DFT results

SrTcRhSi₂ [P4/nmm] | DFT-r2SCAN | energy of formation: -0.70 eV/atom